First-principles data

Q: What does HSE06 give for tetragonal AlAuI4 [#82]?
A: The elastic constant C13 is 5.64 GPa, the elastic constant C33 is 13.68 GPa, the elastic constant C44 is 7.02 GPa, the Poisson's ratio (Hill average) is 0.203, the longitudinal speed of sound in a polycrystal is 1.549 km/s and the transverse speed of sound in a polycrystal is 0.945 km/s.

Q: What does PET-OMat-S (machine-learned potential) give for quaternary Heusler GaCoFeCr [#216]?
A: The longitudinal speed of sound in a polycrystal is 5.498 km/s, the transverse speed of sound in a polycrystal is 2.961 km/s and the elastic Debye temperature is 425.9 K.

Q: What does LDA give for monoclinic NbW2HfSi4 [#6] (remark: doubtful: it includes the strain energy of another functional's geometry)?
A: The formation energy is -0.40 eV per atom.

Q: What does r2SCAN give for tetragonal Cd2NiCo [#123]?
A: The density of states within about 0.2 eV of the Fermi level is 0.437 states/eV per atom, the mean Fermi velocity is 5.181 10⁵ m/s, the spin polarisation near the Fermi level is -7.21 % and the largest spin moment on one atom is 1.806 μB.